Simulation summary

According to HISS, a Ga vacancy with added 3 H near the interface of amorphous SiO2 on amorphous InGaZnO4 (model 2) (2.4 Å into the amorphous InGaZnO4 from interface 1) (remark: one site in one model; a metastable level in HSE06; the glass itself may hold the carrier; includes a wider rearrangement of the stack; the same calculation in HSE06 missed its lab check) has a thermodynamic transition level ε(+2/+1) relative to the valence band maximum of amorphous InGaZnO4 of 2.58 eV and a thermodynamic transition level ε(+1/0) relative to the valence band maximum of amorphous InGaZnO4 of 0.25 eV.